DFT results

r2SCAN on HSE06 geometries predicts that a defect pair of a Fe-on-Ga substitution and a Li-on-Ga substitution (Fe_{Ga}–Li_{Ga}) in hexagonal GaN (charge -1, spin 3, about Cs symmetry, nucleus: Ga with 4 N at 1.92 to 1.95 Å, 5.23 Å from the atom with the most spin) (remark: a state with opposed spins is lower; not HSE06's ground state) has a ⁶⁹Ga quadrupolar coupling constant C_Q of 12.1 MHz and a spin density integrated over the atom's Voronoi cell of -0.005 electrons.